Simulation summary

Mn3GeB (Pm-3m) by r2SCAN → shear modulus 61 GPa, Young's modulus 141 GPa